Calculated properties

bare AlN(10-10), ordered monolayer of the carboxylic acid C13H23F3O2 (R-COOH → RCOO* + H*, R = 12,12,12-trifluorododecyl, H* on a surface anion), 4.32 molecules per nm², 2 per cell; rev-vdW-DF2 (remark: this kind of calculation missed its lab check; such tilts were far too large); mean tilt of the tails from the surface normal: 39.5 degrees
hydroxylated hexagonal La2O3(0001) at a coverage of 10.0 OH per nm², band of the bend of OH bonded to three La (the 3rd highest in wavenumber of 4 such; 3 modes per cell) at the reacting site after the step O-H* + O-HfCl3* → (O)2HfCl2* + HCl (earlier: HfCl4 binds at O-H and loses Cl as HCl), 1.2 nm² cell; r²SCAN+rVV10 (remark: not checked against measurements; one of several forms of this termination; the product may have lower forms; less sure, as it couples to atoms that were held); infrared intensity (per cell, field normal to the surface): 0.7 km/mol
a-InGaO (In:Ga = 1:1), In atom (neighbours O at 2.07, 2.15, 2.18, 2.20, 2.27 and 2.28 Å; nearest metal Ga at 3.20 Å; 6.24 Å from the defect) at an O vacancy holding one H (charge 0; as H on metal; the missing O was bonded to 3 In and 1 Ga; nearest metals Ga at 2.1 Å, In at 2.5 Å, In at 2.7 Å, In at 3.2 Å and In at 3.2 Å); LAK on r²SCAN geometries (remark: a learned potential made the glass; this form is never the stable one in HSE06); net s spin on the atom (in its PAW sphere): 0.003 electrons; net p spin on the atom (in its PAW sphere): 0.000 electrons; net d spin on the atom (in its PAW sphere): 0.000 electrons
GaN(0001) with NH2 (θ = 3/4) and NH3 (θ = 1/4) coadsorbed on separate top-layer Ga atoms, C atom (in CHO2, which has no bond to the surface; bonded to H and 2 O) of reacted HCOOH (split into CHO2 (with no bond to the surface) and H (on N)), coverage 0.95 per nm²; PBEsol ΔSCF on r²SCAN+rVV10 geometries (remark: its lab check passed, but had no case like this; the slab has an unscreened polarization field; the slab's own field lowers the top's lines by roughly 0.2 eV against the substrate's; other products may be lower; less sure, as electrons probably drifted into a level that the hole pulls down); core-level C 1s binding energy (from the vacuum level of the adsorbate-free surface, calibrated to one measured line): 291.54 eV
non-crystalline In–Ga–Zn oxide with [In]:[Ga]:[Zn] = 2:1:2, Zn atom (neighbours O at 1.90, 1.95, 2.00 and 2.02 Å; nearest metal Zn at 3.06 Å; 2.7 Å from the defect) at an O vacancy (charge +2; the missing O was bonded to 1 In, 1 Ga and 1 Zn; nearest metals Zn at 2.7 Å, Zn at 2.7 Å, Ga at 2.8 Å, In at 3.1 Å and Ga at 3.6 Å); LAK on r²SCAN geometries (remark: such values missed their lab check; a learned potential made the glass; includes a lasting rearrangement of the glass; the sign means little, as η is near 1); quadrupole coupling C_Q of ⁶⁷Zn: 23.1 MHz; field-gradient asymmetry η: 0.93
perovskite BaTiO3 with 1 Ti replaced by In and 1 O by F in a supercell of 8 formula units, lowest arrangement found, stress-free, space group P1, pseudocubic axes a ≤ b ≤ c; PBEsol (remark: not checked against measurements; includes local shifts around the defects); mean polar displacement of Ti along a: 0.092 Å; mean polar displacement of Ti along b: 0.120 Å; mean polar displacement of Ti along c: 0.067 Å
tetragonal (P42/nmc) ZrO2 with Si on 3.12% of the cation sites and Ce on 3.12% of the cation sites, stress-free, one quasi-random Zr30SiCeO64 cell; r2SCAN (remark: the same calculation in r2SCAN+rVV10 missed its lab check); mean static permittivity (at fixed strain): 48.1; lowest principal static permittivity (at fixed strain): 20.2; middle principal static permittivity (at fixed strain): 60.8; highest principal static permittivity (at fixed strain): 63.2
α-cristobalite SiO2(101) with 4.9 single Si-OH groups per nm², reaction O-H* + Mn(iPr-amd)2 → O-Mn(iPr-amd)* + HiPr-amd (first ligand exchange; iPr-amd = N,N'-diisopropylacetamidinato), 1.63 nm² cell; r²SCAN+rVV10; Bader charge of the reacting O atom at the transition state: -1.53 e; Bader charge of the reacting H atom at the transition state: 0.58 e; Bader charge of the reacting Mn atom at the transition state: 1.44 e
CH2OH on MeCp-covered Rh(111) (MeCp coverage 1.9 nm⁻²), 1.57 nm² cell; r²SCAN+rVV10//rev-vdW-DF2 (remark: the same calculation in rev-vdW-DF2 missed its lab check on clean surfaces; the slab's lower magnetic state isn't used); formation energy (against CH4(g), H2O(g) and H2(g)): 1.03 eV
a-InZnO (In:Zn = 1:5), O atom (neighbours Zn at 1.86 Å (which has 3 O), Zn at 1.95 Å (4 O), Zn at 2.14 Å (4 O), In at 2.17 Å (5 O); 2.46 Å from the defect) at an O vacancy (charge +2; the missing O was bonded to 1 In and 3 Zn; nearest metals Zn at 2.0 Å, Zn at 2.2 Å, Zn at 2.5 Å, In at 2.6 Å and In at 3.3 Å), 1 eV broadening, energy scale calibrated to ZnO's measured peak; r²SCAN with a full core hole (remark: not checked against measurements; a learned potential made the glass); peak cross-section of the O K-edge absorption (1st of 3 peaks): 0.77 Mb; peak cross-section of the O K-edge absorption (2nd of 3 peaks): 0.88 Mb; peak cross-section of the O K-edge absorption (3rd of 3 peaks): 0.89 Mb
wurtzite Al0.75Sc0.25N with Hf on 2.08% of the cation sites and C on 2.08% of the anion sites, stress-free, one quasi-random Al35Sc12HfCN47 cell, uniform polarization reversal through the layered hexagonal structure; r2SCAN (remark: not checked against measurements); switching barrier: 119.1 meV per formula unit; energy of the reversed state relative to the start, with the dopants left in place: 2.5 meV per formula unit; spontaneous polarization (half the charge switched along c): 114.4 μC/cm²
a-InGaO (In:Ga = 2:1), In atom (bonded to 5 O; 2.49 Å from the defect) at interstitial H (charge +1; as a hydroxyl; nearest metals In at 2.5 Å, In at 2.5 Å, In at 2.8 Å, In at 3.0 Å and In at 3.1 Å); r2SCAN (remark: such values missed their lab check, which had only other elements; a learned potential made the glass; the sign means little, as η is near 1); quadrupole coupling C_Q of ¹¹⁵In: 106 MHz; field-gradient asymmetry η: 0.98